amorphous multicomponent oxide with In, Ga and Zn cations in a mole ratio of 1:3:2, Zn atom (bonded to 4 O; 2.57 Å from the defect) at an O vacancy holding two H (charge 0; as two H on metals; the missing O was bonded to 1 In, 1 Ga and 2 Zn; nearest metals Zn at 1.7 Å, Ga at 1.9 Å, Zn at 2.3 Å, In at 2.4 Å and Zn at 3.5 Å) / r²SCAN (remark: such values missed their lab check; a learned potential made the glass) / ⁶⁷Zn quadrupole coupling C_Q (eQV_zz/h) 18.9 MHz / EFG tensor asymmetry 0.58